Simulation summary

monoclinic Ga2O3, defect pair of Ga-site Be and Ga-site In, charge 0, spin 1/2, on the Ga site with 4 O at a mean 1.84 Å and the Ga site with 6 O at a mean 2.00 Å, about C1 symmetry, nucleus: O with 3 Ga at 1.85 to 1.94 Å, 2.77 Å from the atom with the most spin
functional: DFT-HSE06
principal ¹⁷O hyperfine value (smallest in size): 0.33 MHz
principal ¹⁷O hyperfine value (middle in size): 0.44 MHz
principal ¹⁷O hyperfine value (largest in size): -11.4 MHz
core-polarization part of the isotropic ¹⁷O hyperfine coupling: 2.93 MHz

ordered Hf0.5Zr0.5O2 (Pc, No. 7), defect pair of Hf-site Si and Hf-site W, polar orthorhombic phase, Hf and Zr in alternate (001) planes, charge 0, spin 1, about C1 symmetry, nucleus: W with 7 O at 1.97 to 2.37 Å, part of the defect and with the most spin
functional: PBEsol on HSE06 geometries
remark: transition-metal guests' couplings missed their lab check; much of the isotropic part may be the PAW potential's error; the PAW potential made test molecules' isotropic parts too large; the orbital term is left out, and may be large; the isotropic part lacks core polarization
isotropic ¹⁸³W hyperfine coupling a: -104 MHz

hexagonal TiB2 (P6/mmm, No. 191), vacancy-assisted Au migration, substituting for Ti, as a complex with a vacant Ti site
functional: PBEsol on r2SCAN geometries
remark: not checked against measurements; may not be converged with the cell's size
solute-vacancy binding energy (positive if they attract): 0.48 eV

cubic In2O3, In-site Os, In site in a shell of 6 O, mean radius 2.19 Å, charge states +3 and +2 with net moments of 2 μB and 3 μB respectively, the +2 state being metastable
functional: DD-r2SCAN
mass-weighted displacement ΔQ between the charge states (+3/+2): 2.54 amu^½ Å
largest displacement of an atom between the charge states (+3/+2): 0.15 Å

bare monoclinic HfO2(-111) slab, one impact of a neutral 5 eV Cl atom, target at 0 K, bombarded at normal incidence, line of incidence 0.80 Å from O (1.2 Å below the surface) and 1.59 Å from Hf (1.2 Å below), depth zero at the highest host atom, negative on the vacuum side
functional: r2SCAN molecular dynamics
remark: the total energy wasn't well conserved; one trajectory, not a mean
gain in potential energy (at 1.3 fs): -0.16 eV
gain in potential energy (at 13.1 fs): -0.36 eV
gain in potential energy (at 24.7 fs): -0.64 eV
gain in potential energy (at 36.2 fs): -0.33 eV
gain in potential energy (at 52.1 fs): 2.24 eV
gain in potential energy (at 59.9 fs): 2.97 eV

antipolar orthorhombic (Pbca) Hf0.5Zr0.5O2 with Zn on 3.12% of the cation sites and compensating vacancies on 1.56% of the O sites, clamped to the polar phase's (111) plane at 0% biaxial strain, in its own lowest orientation, one quasi-random Zr16Hf15ZnO63 cell
functional: DFT-PBEsol
remark: not checked against measurements
energy relative to the polar Pca21 film: -8.0 meV per formula unit

RhCl3* + Si* → RhCl2* + SiCl* over Rh(111) at an Si precoverage of 9.9 per nm², lateral cell area: 1.01 nm²
functional: RPBE//rev-vdW-DF2
remark: a bond is so stretched that an adsorbate may be little more than its pieces; it may split as it lands
activation barrier from the separately adsorbed reactants: 0.48 eV

α-cristobalite SiO2(101) surface with 4.9 single silanols/nm², etch step (*CH2)2(*O)SiF + HF(g) + H2O(g) → (*CH2)2SiF2 + *OH + H2O(g) (HF breaking the Si-O back bond, with H2O as the proton's relay; CH2 in place of two of the site's O neighbours), 1.63 nm² slab model
functional: r2SCAN+rVV10
remark: the saddle covers only a later part of the step
zero-point correction to the activation barrier (from the adsorbed state): -0.04 eV
zero-point correction to the transition-state energy (relative to the separated reactants): 0.15 eV

clean Al(111) surface, surface Al atom (bonded to 9 Al, and to Cl of the adsorbate; 0.2 Å above the adsorbate-free surface's top heavy atom) beside the adsorbed product of the step AlCl3 → AlCl2* + Cl*, adsorbate coverage of 0.91 per nm²
functional: RPBE ΔSCF on r2SCAN+rVV10 geometries
remark: its lab check passed, but had no case like this; the product may have lower forms
core-level Al 2p3/2 binding energy (from the Fermi level, calibrated to one measured line): 73.08 eV
core-level Al 2p3/2 binding-energy shift (relative to the substrate's own line): 0.43 eV

Si–Ge oxidation reaction between HO2⁻ and the Si(GeH3)(OH)2–GeH3 molecular cluster model of SiGe in aqueous solution, stepwise oxidation mechanism, +1 explicit H2O, 1 M etchant
functional: ωB97M-V/C-PCM//B3LYP-D4
remark: this method missed its lab check; the change with temperature is unreliable; with so few waters the barrier may be far off; ωB97M-V's barriers for Ge and SiGe are far above those from measured etch rates
log10 of the Eyring rate per bond in s⁻¹ (80 °C, 1 mol/L of etchant): 9.6

hydroxylated anatase TiO2(001) surface with a terminal OH density of 4.7 nm⁻², reaction O-H* + O-TiF3* → (O)2TiF2* + HF (later ligand exchange; following O-H* + TiF4 → O-TiF3* + HF; the grafted Ti is bonded to one O and one OH of the surface), lateral cell area of 1.28 nm²
functional: r2SCAN+rVV10
remark: not checked against measurements
reaction energy (to the separated products): 0.93 eV
reaction energy (to the adsorbed products, before desorption): 0.51 eV
desorption energy of the gaseous product: 0.42 eV

amorphous oxide of Ga and Zn in the atomic ratio 2:1, Ga atom (bonded to 5 O; 2.44 Å from the defect) at interstitial H (charge +1; as a hydroxyl; nearest metals Zn at 2.3 Å, Ga at 2.4 Å, Zn at 2.8 Å, Ga at 3.0 Å and Ga at 3.1 Å)
functional: DFT-r2SCAN
remark: not checked against measurements; a learned potential made the glass; without the cell's charged background, about 0.2 eV higher per unit of positive charge; with the core hole its sign may differ
initial-state Ga 1s binding-energy shift (relative to its element's mean in the defect-free film): -0.02 eV
initial-state Ga 1s binding-energy shift (relative to the same atom without the defect): 0.02 eV

NiAl (Pm-3m), cleavage on the (210) plane, cut between atomic planes 0.64 Å apart, with Ni outermost on one side and Al on the other
functional: RPBE on rescaled r2SCAN geometries
remark: not checked against measurements; may be of another magnetic state
relaxed work of separation (both faces together, in the 1×1 cell): 3.64 J/m²
rigid work of separation (both faces together, unrelaxed): 3.82 J/m²
peak traction (in rigid separation, estimated at r2SCAN's peak opening): 22.8 GPa

wurtzite GaN (P63mc, No. 186), defect pair of Ga-site Fe and a vacancy on the Ga sublattice, total spin moment of 5 μB in the -1 charge state and 6 μB in the -2 charge state
functional: HISS
remark: may be a broken-symmetry spin state; the spin is unsure; such values missed their lab check
relaxation energy (charge -1, from the geometry of charge -2): 0.56 eV
Huang Rhys factor (charge -1, from the geometry of charge -2): 11
effective phonon energy (charge -1, along the -1/-2 configuration coordinate): 43 meV
relaxation energy (charge -2, from the geometry of charge -1): 0.58 eV
Huang Rhys factor (charge -2, from the geometry of charge -1): 11
effective phonon energy (charge -2, along the -1/-2 configuration coordinate): 45 meV

an extra Ir atom in densified amorphous SiO2, charge +3, Fermi level at mid-gap, mean over cells' lowest sites
functional: HSE06 on r2SCAN geometries
remark: not checked against measurements; the glass is a bond-switching model
solution energy (against a free Ir atom): 2.91 eV

amorphous oxide of Ga and Zn in the atomic ratio 5:1, Zn atom (bonded to 4 O; 3.97 Å from the defect) at an O vacancy holding two H (charge +2; as one H on metal and a hydroxyl; the missing O was bonded to 2 Ga and 1 Zn; nearest metals Ga at 1.8 Å, Ga at 2.1 Å, Zn at 2.5 Å, Ga at 2.9 Å and Ga at 3.1 Å)
functional: HSE06 on r2SCAN geometries
remark: such values missed their lab check; a learned potential made the glass; the sign means little, as η is near 1
quadrupole coupling C_Q of ⁶⁷Zn: -29.4 MHz

the gas-phase protolysis Pt(CH3)3Cp + N2H4 → Pt(NH2NH)(CH3)2Cp + CH4
functional: ωB97X-D3(BJ)
activation entropy at 298 K and 1 bar (from separated reactants, singlet path): -180.9 J/(mol K)
zero-point contribution to the activation enthalpy (from separated reactants, singlet path): -10.8 kJ/mol

orthorhombic NiSi (Pnma, No. 62), Ni-site Nb
functional: PBEsol on r2SCAN geometries
remark: not checked against measurements
solution energy (against bulk Nb and bulk Ni): 2.02 eV

hydroxyl-covered (0001) face of alpha-Al2O3 bearing 15.3 bridged OH groups per square nanometre, surface O atom (bonded to 2 Al, and to Ta of the adsorbate; accepting an H bond from O; level with the adsorbate-free surface's top heavy atom) beside the adsorbed product of the step O-H* + Ta(NtBu)(NEt2)3 → O-Ta(NtBu)(NEt2)2* + HNEt2, adsorbate coverage of 0.73 per nm²
functional: HSE06 ΔSCF on r2SCAN+rVV10 geometries
remark: its lab check passed, but had no case like this; the product may have lower forms
core-level O 1s binding energy (from the vacuum level of the adsorbate-free surface, calibrated to one measured line): 533.57 eV
core-level O 1s binding-energy shift (relative to the substrate's own line): -0.58 eV

InSb(110) surface without adsorbates, reaction Si2H6(g) → SiH3* + SiH3* (dissociative adsorption; SiH3 goes to the In atom and SiH3 to the Sb atom) at two bonded surface atoms (bare In and bare Sb), lateral cell area of 1.80 nm²
functional: r2SCAN+rVV10
zero-point correction to the activation barrier (from the adsorbed state): -0.05 eV
zero-point correction to the transition-state energy (relative to the separated reactants): -0.03 eV
zero-point correction to the adsorption energy before reaction: 0.02 eV
zero-point correction to the reaction energy (from the separated reactants to the product): 0.00 eV

Pbcn ZrO2 (010) slab in vacuum (6 cation layers), planes indexed using lattice constants 5.0, 5.6, 5.2 Å, after adsorption of 1 H2O on each face of the 26 Å² cell
functional: r2SCAN+rVV10
remark: not checked against measurements; the Pbcn crystal isn't quite a minimum; it may have no barrier to the lower form; only metastable
mean cation Bader charge in cation layer 1 (counted from the surface, mean of both faces): 2.65 e
mean cation Bader charge in cation layer 2 (counted from the surface, mean of both faces): 2.68 e
mean cation Bader charge in cation layer 3 (counted from the surface, mean of both faces): 2.69 e

diamond cubic Si, Cu in an interstitial position, charge 0, spin 1/2, about Td symmetry, nucleus: Si with 4 Si at 2.36 Å, 7.09 Å from the atom with the most spin, mean of 12 alike
functional: DFT-HSE06
remark: probably depends on the cell's size; the isotropic part lacks core polarization
principal ²⁹Si hyperfine value (smallest in size): -1.89 MHz
principal ²⁹Si hyperfine value (middle in size): -2.01 MHz
principal ²⁹Si hyperfine value (largest in size): -2.59 MHz

interstitially incorporated Ge in H-containing amorphous SiBCN (8% H), charge state q = +2, lowest-energy site per supercell, averaged over supercells
functional: DFT-r2SCAN
remark: the glass is a bond-switching model; the guest binds to a flaw of the glass in some cells
Bader charge of Ge: 1.04 e
net spin moment: 0.0 μB

amorphous In-Ga oxide (In:Ga = 1:1), O atom (bonded to 1 In and 2 Ga; 3.92 Å from the defect) at an O vacancy (charge +2; the missing O was bonded to 1 In and 2 Ga; nearest metals Ga at 1.7 Å, Ga at 1.8 Å, In at 2.1 Å, Ga at 2.9 Å and Ga at 3.2 Å)
functional: DFT-r2SCAN
remark: not checked against measurements; a learned potential made the glass; includes a lasting rearrangement of the glass; without the cell's charged background, about 0.2 eV higher per unit of positive charge; with the core hole its sign may differ
initial-state O 1s binding-energy shift (relative to its element's mean in the defect-free film): 0.42 eV
initial-state O 1s binding-energy shift (relative to the same atom without the defect): 0.54 eV

ZnSnO3 glass, reaction Zn-O + H2O → Zn-OH + H-O of one molecule with one Zn-O bond, for cleavage of one typical Zn–O bond of length 2.06 Å, Zn center bound to 5 O, departing O bound to 2 Sn and 2 Zn, angles at O of 104°, 109° and 110° to the bond
functional: transition-state theory on r2SCAN+rVV10
remark: not checked against measurements; a learned potential made the glass; other bonds change too; the search is unsure in glasses with a metal; the highest of 2 saddles; the H passes by way of another atom; the energy may include a settling of the glass; a higher saddle may lie on the way; no tunnelling or back reaction
log10 of the rate per bond in s⁻¹ (in equilibrium with the gas at 1 bar, 400 °C): -5.2
log10 of the rate per bond in s⁻¹ (in equilibrium with the gas at 1 bar, 900 °C): -0.9

gaseous TaMe, name: methyltantalum
functional: G0W0@ωB97X-D3(BJ)//ωB97X-D3(BJ)
remark: not checked against measurements
binding energy of occupied level 1 (counted from the highest, with levels of like energy grouped): 6.5 eV
binding energy of occupied level 2 (counted from the highest, with levels of like energy grouped): 7.2 eV
binding energy of occupied level 3 (counted from the highest, with levels of like energy grouped): 7.6 eV
binding energy of occupied level 4 (counted from the highest, with levels of like energy grouped): 10.7 eV
binding energy of occupied level 5 (counted from the highest, with levels of like energy grouped): 14.1 eV
binding energy of occupied level 6 (counted from the highest, with levels of like energy grouped): 21.8 eV

a-SiBCN containing 8 at.% H (Si28B24N54C8H10 cell), one Xe atom, at one supercell's bottleneck, with a closest Xe–H contact of 2.35 Å and its centre 1.73 Å from the nearest atom of the empty host
functional: PBE0-D3(BJ) on r2SCAN+rVV10 geometries
remark: not checked against measurements; the glass is a bond-switching model; bonds of the glass change; what the saddle joins is unconfirmed; a structure isn't fully relaxed; the barrier is only a lower bound for its path; one of the path's saddles is unconfirmed, so the barrier may be too low
barrier to permeation (highest point of the easiest path through the glass, relative to the free gas): 5.49 eV

Mo(CH2CHCH2)Cp(CO)2 adsorbed on Mo(321) precovered with 10.8 NH per nm², lateral cell area: 1.67 nm²
functional: r2SCAN+rVV10//rev-vdW-DF2
remark: the same calculation in rev-vdW-DF2 missed its lab check on clean surfaces; an adsorbed state may be short-lived; it may split as it lands
adsorption energy (negative if bound): -0.82 eV

non-crystalline SiO2 with 1 mol of OH per 6 mol of Si (simulation cell Si36O75H6), reaction Si-O + H2S → Si-SH + H-O of one molecule with one Si-O bond, before reaction, molecule next to a 1.61 Å scissile bond chosen as representative, where the attacked silicon has 4 O ligands and the leaving oxygen binds 2 Si at 150° to the bond
functional: r2SCAN+rVV10
remark: the glass is a bond-switching model
Bader charge of the attacked Si: 3.28 e
Bader charge of the leaving O: -1.64 e
Bader charge of the molecule's S: 0.07 e
Bader charge of the transferred H: 0.00 e

a free-standing (0001) film of 7 cation layers cut from α (corundum, R-3c) Al2O3, indexed on a 4.8 × 4.8 × 13.0 Å cell, 2×2 cell, bare, doped with 1 In for Al per 78 Å² cell, dopants in the middle layers
functional: r2SCAN+rVV10
remark: not checked against measurements
mean change on doping in the bond vectors of cation layer 1 (counted from the surface, mean of both faces): 0.01 Å
mean change on doping in the bond vectors of cation layer 2 (counted from the surface, mean of both faces): 0.01 Å
mean change on doping in the bond vectors of cation layer 3 (counted from the surface, mean of both faces): 0.04 Å
mean change on doping in the bond vectors of cation layer 4 (counted from the surface, mean of both faces): 0.07 Å

amorphous oxide of In and Ga in the atomic ratio 1:2, O atom (bonded to 3 Ga; 3.19 Å from the defect) at interstitial H (charge +1; as a hydroxyl; nearest metals Ga at 2.2 Å, Ga at 2.4 Å, Ga at 2.5 Å, In at 2.9 Å and Ga at 3.3 Å)
functional: LAK on r2SCAN geometries
remark: such values missed their lab check; a learned potential made the glass
quadrupole coupling C_Q of ¹⁷O: 3.81 MHz

rhombohedral ZnInGaO4 (R3m, No. 160), O-site As, ordered model, O site with 1 Ga and 3 Zn neighbors, q = -1, defect density 1e20 cm⁻³, without phonon-carrier scattering, isotropic average
functional: r2SCAN + T-matrix and Boltzmann transport
remark: this method missed its lab check on dopants that give free carriers; the defect's scattering is probably a little low; the change in the bonds probably reaches beyond the atoms calculated; the real, disordered material conducts heat much less well
lattice thermal conductivity at 300 K (with only the defect's force-constant change): 18.6 W/(m K)